Calculated properties

When a surface Zn atom (bonded to 4 O; 1.3 Å below the adsorbate-free surface's top heavy atom; one of 2 alike) beside the adsorbed product of the step O-H* + AlCl3 → O-AlCl2* + HCl on hydroxylated wurtzite ZnO(0001) with a bridging OH density of 5.6 × 10¹⁴ cm⁻² (surface concentration Γ = 0.92 nm⁻²) is calculated with r2SCAN on r2SCAN+rVV10 geometries (remark: the slab has an unscreened polarization field; the product may have lower forms), the ground-state QTAIM charge of Zn is 1.30 e, the atoms-in-molecules (AIM) charge on Zn with the core vacancy present and its charge counted is 1.88 e and the range (max − min) of Zn 2p3/2 shifts over like atoms in the initial-state approximation is 0.32 eV.